Relaxed structures from a DFT study of S on O's site next to interstitial Cu in HfO2 (P21/c)

They can include metastable forms and reference structures, such as a clean host or a free molecule. Learned potentials proposed many of the starting structures, and made any amorphous part.

A periodic cell (CuHf48O95S, charge +2, net moment 1 μB), relaxed in r2SCAN:
145
Lattice="-4.2421 10.3633 -5.2226 4.2421 10.3633 5.2226 11.0983 -5.1817 -5.2226" pbc="T T T"
Hf 7.715 7.676 -8.995
O 6.097 6.406 -7.925
O 6.656 9.151 -7.777
O 6.609 3.886 -7.663
Cu 8.916 5.259 -7.73
O 8.488 1.743 -7.01
O 3.343 6.941 -6.992
Hf 0.016 7.984 -6.779
Hf 5.092 7.984 -6.763
S 8.314 7.123 -6.629
Hf 7.3 0.2 -6.314
Hf 2.2 5.393 -6.318
Hf 2.247 10.568 -6.347
Hf 7.335 10.586 -6.319
O 8.922 4.335 -6.058
Hf 6.91 5.226 -6.093
O 3.962 9.528 -6.07
O 9.172 9.629 -6.103
O 9.038 -0.846 -6.045
O 3.953 4.354 -6.037
O -1.159 9.509 -6.014
O 10.888 -3.818 -5.312
O 5.728 1.304 -5.341
O 10.847 1.343 -5.326
O 0.629 6.529 -5.338
O 10.889 6.56 -5.326
O 0.661 11.685 -5.347
O 5.747 11.695 -5.339
O 10.872 11.734 -5.304
O 5.574 6.519 -5.24
O 1.194 9.006 -5.156
O 6.254 9.012 -5.135
O 6.094 3.747 -5.004
O 8.01 0.827 -4.388
O 2.928 11.183 -4.397
O 8.031 11.191 -4.389
O 2.856 5.97 -4.347
O -2.147 11.215 -4.276
O 7.848 5.826 -4.207
Hf -0.256 10.159 -4.239
Hf 9.749 -0.189 -4.136
Hf 9.72 4.987 -4.104
Hf 4.678 10.134 -4.143
Hf 9.763 10.147 -4.141
Hf 9.732 15.323 -4.116
Hf 4.558 4.948 -4.019
Hf 6.87 2.338 -3.654
Hf 11.982 2.395 -3.697
Hf 6.857 7.545 -3.671
Hf 1.783 7.553 -3.694
Hf 12.001 7.559 -3.683
Hf 6.842 12.731 -3.716
Hf 11.952 12.726 -3.679
Hf 1.83 12.756 -3.721
O 8.635 3.38 -3.468
O 8.621 8.57 -3.491
O 3.542 13.786 -3.455
O 8.611 -1.747 -3.443
O 3.455 3.398 -3.391
O 3.512 8.601 -3.45
O -1.663 8.764 -3.372
O -1.57 13.8 -3.441
O 8.588 13.776 -3.44
O 5.298 1.243 -2.713
O 10.422 1.27 -2.72
O 5.265 6.422 -2.667
O 10.395 6.439 -2.729
O 0.171 6.47 -2.711
O 0.212 11.647 -2.728
O 5.278 11.604 -2.722
O 10.406 11.61 -2.719
O 5.302 16.803 -2.731
O 5.813 -1.249 -2.528
O 0.686 3.944 -2.503
O 5.772 3.912 -2.46
O 10.903 3.951 -2.521
O 0.693 9.122 -2.538
O 5.797 9.096 -2.507
O 10.903 9.108 -2.516
O 5.81 14.294 -2.504
O 0.805 14.379 -2.538
O 7.616 1.752 -1.768
O 12.699 1.784 -1.777
O 2.48 6.945 -1.777
O 12.717 6.93 -1.79
O 2.477 12.146 -1.772
O 7.547 12.096 -1.79
O 2.517 17.324 -1.803
O 2.468 1.726 -1.719
O 7.569 6.971 -1.745
Hf -0.895 2.821 -1.535
Hf 4.213 2.798 -1.498
Hf 9.359 2.811 -1.528
Hf -0.858 7.943 -1.507
Hf 4.227 7.984 -1.513
Hf 9.325 7.989 -1.528
Hf 9.247 13.094 -1.516
Hf 4.238 13.177 -1.513
Hf -0.61 13.31 -1.502
Hf 1.312 0.187 -1.069
Hf 1.338 5.409 -1.088
Hf 6.442 5.394 -1.08
Hf 11.55 5.403 -1.093
Hf 1.349 10.588 -1.077
Hf 6.409 10.558 -1.078
Hf 1.382 15.845 -1.074
O 8.185 4.347 -0.849
O 3.064 4.354 -0.828
O 13.297 4.358 -0.825
O 3.056 9.519 -0.824
O 8.171 9.536 -0.849
O 3.085 14.728 -0.823
O 4.863 6.524 -0.089
O 9.975 6.52 -0.121
O 4.848 11.696 -0.1
O 5.356 3.834 0.113
O 10.483 3.844 0.095
O 0.244 3.893 0.082
O 0.181 9.046 0.079
O 5.355 9.028 0.115
O 10.471 9.018 0.091
O 5.371 14.193 0.113
O 0.34 14.263 0.12
O 0.253 19.418 0.159
O 2.048 6.042 0.831
O 7.163 6.015 0.838
O 12.265 6.027 0.822
O 2.061 11.21 0.831
O 7.156 11.211 0.831
O 2.112 16.487 0.823
Hf 3.798 4.998 1.083
Hf 8.913 4.979 1.072
Hf 3.785 10.149 1.098
Hf 8.896 10.15 1.071
Hf 3.811 15.338 1.082
Hf 6.008 7.56 1.517
Hf 11.116 7.564 1.513
Hf 5.974 12.715 1.541
O 2.619 8.63 1.79
O 7.742 8.626 1.774
O 2.628 13.824 1.787
O 4.429 6.47 2.522
O 4.418 11.613 2.521
O 4.933 9.121 2.744
Hf 3.344 7.997 3.707

A periodic cell (CuHf48O95S, charge +1), relaxed in r2SCAN:
145
Lattice="-4.2421 10.3633 -5.2226 4.2421 10.3633 5.2226 11.0983 -5.1817 -5.2226" pbc="T T T"
Hf 7.726 7.64 -8.951
O 6.148 6.401 -7.942
O 6.626 9.195 -7.779
O 6.609 3.872 -7.694
O 8.48 1.745 -6.996
O 3.358 6.926 -7.001
Hf 0.018 7.979 -6.777
Hf 5.108 7.981 -6.756
S 8.191 7.337 -6.447
Hf 7.303 0.204 -6.311
Hf 2.201 5.39 -6.314
Hf 2.225 10.567 -6.327
Hf 7.338 10.611 -6.322
Hf 7.04 5.216 -6.183
O 8.966 4.329 -6.054
O 3.941 9.508 -6.063
O 9.232 9.77 -6.117
O 9.047 -0.843 -6.047
O 3.929 4.324 -6.036
O -1.174 9.509 -6.046
O 10.875 -3.82 -5.313
O 5.724 1.306 -5.333
O 10.85 1.346 -5.334
O 0.627 6.516 -5.339
O 5.607 6.482 -5.278
O 10.886 6.569 -5.31
O 0.639 11.681 -5.327
O 5.743 11.701 -5.34
O 10.894 11.762 -5.299
O 1.168 8.996 -5.154
O 6.135 3.762 -5.051
O 6.227 9.035 -5.124
O 8.005 0.819 -4.38
O 2.88 5.983 -4.365
O 2.924 11.191 -4.398
O 8.021 11.199 -4.38
O -2.156 11.217 -4.279
O 7.869 5.796 -4.188
Hf -0.362 10.105 -4.226
Hf 9.757 -0.187 -4.137
Hf 4.6 4.955 -4.063
Hf 9.726 4.971 -4.093
Hf 4.671 10.13 -4.141
Hf 9.771 10.183 -4.131
Hf 9.749 15.32 -4.124
Hf 6.867 2.342 -3.663
Hf 11.984 2.402 -3.703
Hf 1.776 7.547 -3.696
Hf 6.886 7.532 -3.714
Hf 12.001 7.56 -3.675
Hf 1.799 12.742 -3.719
Hf 6.84 12.737 -3.71
Hf 11.992 12.749 -3.68
O 8.64 3.36 -3.463
O 8.632 8.591 -3.494
O 3.518 13.781 -3.465
O 8.617 -1.757 -3.447
O 3.468 3.413 -3.397
O -1.608 8.637 -3.435
O 3.505 8.604 -3.444
O -1.578 13.806 -3.408
O 8.58 13.785 -3.441
O 5.294 1.242 -2.708
O 10.422 1.289 -2.723
O 0.187 6.449 -2.712
O 5.281 6.429 -2.691
O 10.399 6.441 -2.719
O 0.144 11.629 -2.69
O 5.274 11.605 -2.723
O 10.409 11.612 -2.71
O 5.303 16.799 -2.729
O 5.811 -1.253 -2.524
O 0.69 3.936 -2.495
O 5.782 3.914 -2.476
O 10.9 3.956 -2.515
O 0.713 9.117 -2.531
O 5.804 9.095 -2.512
O 10.913 9.109 -2.506
O 5.791 14.289 -2.504
O 0.792 14.371 -2.529
Cu -1.762 10.906 -2.198
O 7.605 1.748 -1.765
O 12.683 1.823 -1.771
O 2.493 6.929 -1.779
O 12.718 6.931 -1.782
O 7.576 6.974 -1.762
O 2.459 12.133 -1.787
O 7.554 12.093 -1.793
O 2.517 17.317 -1.801
O 2.477 1.732 -1.738
Hf -0.887 2.817 -1.524
Hf 4.217 2.799 -1.5
Hf 9.349 2.805 -1.528
Hf -0.872 7.97 -1.536
Hf 4.234 7.981 -1.525
Hf 9.329 7.992 -1.53
Hf 9.263 13.103 -1.521
Hf 4.225 13.17 -1.52
Hf -0.657 13.351 -1.47
Hf 1.311 0.207 -1.062
Hf 1.333 5.407 -1.083
Hf 6.445 5.402 -1.095
Hf 11.549 5.405 -1.087
Hf 1.346 10.575 -1.064
Hf 6.414 10.558 -1.087
Hf 1.378 15.84 -1.068
O 8.184 4.352 -0.854
O 3.059 4.34 -0.81
O 13.299 4.362 -0.828
O 3.064 9.518 -0.825
O 8.173 9.534 -0.847
O 3.079 14.716 -0.828
O 4.865 6.519 -0.098
O 9.974 6.521 -0.116
O 4.849 11.695 -0.107
O 5.36 3.835 0.11
O 10.476 3.848 0.099
O 0.256 3.869 0.102
O 0.204 9.048 0.086
O 5.361 9.025 0.111
O 10.472 9.017 0.095
O 5.368 14.19 0.112
O 0.333 14.268 0.137
O 0.256 19.427 0.143
O 2.05 6.042 0.839
O 7.163 6.021 0.829
O 12.271 6.024 0.824
O 2.066 11.21 0.835
O 7.157 11.208 0.827
O 2.096 16.432 0.832
Hf 3.795 4.993 1.086
Hf 8.904 4.975 1.073
Hf 8.898 10.147 1.074
Hf 3.794 10.151 1.097
Hf 3.809 15.329 1.087
Hf 6.007 7.561 1.517
Hf 11.124 7.561 1.517
Hf 5.989 12.722 1.539
O 2.627 8.632 1.784
O 7.745 8.619 1.771
O 2.637 13.808 1.789
O 4.429 6.471 2.517
O 4.425 11.616 2.52
O 4.936 9.126 2.738
Hf 3.353 8.005 3.706

A periodic cell (CuHf48O95S, charge -1), relaxed in r2SCAN:
145
Lattice="-4.2421 10.3633 -5.2226 4.2421 10.3633 5.2226 11.0983 -5.1817 -5.2226" pbc="T T T"
Hf 7.741 7.561 -8.924
O 6.15 6.456 -7.942
O 6.593 3.94 -7.742
O 6.672 9.124 -7.719
O 8.67 1.397 -7.274
Cu 9.633 5.401 -6.957
O 3.352 6.93 -7.017
O 8.447 6.957 -6.974
Hf -0.009 8.011 -6.767
Hf 5.052 2.814 -6.734
Hf 5.07 8.02 -6.748
Hf 7.356 0.229 -6.321
Hf 2.17 5.402 -6.333
Hf 7.114 5.425 -6.261
Hf 2.205 10.599 -6.343
Hf 7.298 10.598 -6.306
O 3.847 4.316 -6.058
O -1.181 9.524 -6.06
O 9.021 -0.943 -5.977
O 3.932 9.527 -6.045
O 9.03 9.536 -6.022
S 8.426 3.429 -5.647
O 5.762 1.347 -5.359
O 10.899 1.309 -5.36
O 0.598 6.52 -5.368
O 10.854 -3.855 -5.321
O 5.656 6.563 -5.3
O 10.843 6.587 -5.312
O 0.638 11.683 -5.343
O 5.743 11.694 -5.309
O 10.853 11.702 -5.34
O 1.15 9.02 -5.173
O 6.246 9.039 -5.109
O 5.996 3.907 -5.049
O 8.058 6.086 -4.468
O 8.045 0.809 -4.37
O 2.895 6.023 -4.443
O -2.173 11.216 -4.379
O 2.949 11.223 -4.42
O 8.049 11.237 -4.402
Hf 9.782 -0.216 -4.136
Hf 9.774 4.95 -4.099
Hf 4.572 4.973 -4.071
Hf -0.436 10.11 -4.142
Hf 4.668 10.143 -4.131
Hf 9.771 10.166 -4.114
Hf 9.769 15.311 -4.134
Hf 1.789 7.56 -3.761
Hf 6.942 2.439 -3.714
Hf 11.988 2.359 -3.711
Hf 6.878 7.561 -3.689
Hf 11.992 7.565 -3.695
Hf 1.779 12.723 -3.703
Hf 6.86 12.735 -3.687
Hf 12.017 12.675 -3.727
O -1.524 8.453 -3.603
O 3.551 8.588 -3.465
O 8.608 -1.735 -3.415
O 3.433 3.458 -3.388
O 8.602 8.646 -3.416
O -1.64 13.839 -3.401
O 3.473 13.816 -3.388
O 8.56 13.82 -3.429
O 8.486 3.7 -3.109
O 0.285 6.396 -2.776
O 5.313 1.281 -2.746
O 10.401 1.282 -2.726
O 5.32 6.435 -2.709
O 10.416 6.442 -2.711
O 5.289 11.607 -2.71
O 10.417 11.635 -2.722
O 0.202 11.676 -2.744
O 5.303 16.823 -2.735
O 0.889 9.067 -2.595
O 5.809 -1.233 -2.53
O 0.671 3.904 -2.486
O 5.759 3.925 -2.456
O 10.919 3.92 -2.489
O 5.815 9.105 -2.49
O 10.915 9.112 -2.495
O 0.684 14.309 -2.504
O 5.771 14.283 -2.495
O 2.486 1.718 -1.788
O 7.64 1.721 -1.812
O 12.729 1.723 -1.8
O 2.544 6.873 -1.825
O 7.637 6.88 -1.806
O 12.734 6.89 -1.811
O 2.487 12.066 -1.796
O 7.596 12.083 -1.799
O 2.508 17.297 -1.822
Hf -0.759 7.963 -1.678
Hf -0.884 2.797 -1.512
Hf 4.228 2.787 -1.515
Hf 9.336 2.84 -1.463
Hf 4.221 7.983 -1.529
Hf 9.345 7.994 -1.516
Hf 4.201 13.148 -1.512
Hf -0.865 13.275 -1.504
Hf 1.324 0.204 -1.08
Hf 1.351 5.385 -1.101
Hf 6.445 5.387 -1.073
Hf 11.555 5.403 -1.083
Hf 1.272 10.541 -1.096
Hf 6.432 10.572 -1.076
Hf 1.346 15.784 -1.123
O 3.058 4.298 -0.794
O 13.274 4.309 -0.806
O 3.038 9.481 -0.817
O 8.162 9.504 -0.819
O 3.046 14.668 -0.833
O 8.116 4.274 -0.677
O 4.879 6.514 -0.115
O 9.978 6.508 -0.112
O 4.858 11.685 -0.1
O 0.27 3.831 0.116
O 5.357 3.837 0.132
O 10.473 3.855 0.129
O 0.282 9.029 0.144
O 5.354 9.033 0.111
O 10.47 9.017 0.101
O 0.248 14.246 0.113
O 5.336 14.199 0.12
O 0.253 19.387 0.112
O 2.073 16.383 0.704
O 12.293 6.049 0.811
O 2.092 6.055 0.803
O 7.175 6.062 0.831
O 2.05 11.228 0.804
O 7.185 11.241 0.809
Hf 3.798 4.969 1.083
Hf 8.889 4.965 1.121
Hf 3.762 10.143 1.079
Hf 8.93 10.175 1.071
Hf 3.781 15.323 1.073
Hf 6.011 7.578 1.516
Hf 11.122 7.564 1.512
Hf 5.981 12.723 1.535
O 2.612 8.632 1.805
O 7.736 8.662 1.78
O 2.61 13.824 1.806
O 4.433 6.453 2.49
O 4.418 11.604 2.505
O 4.924 9.11 2.723
Hf 3.353 7.992 3.696
